Q: What does r²SCAN give for NaB5C (I4/mmm)?
A: The ε(0) is 9.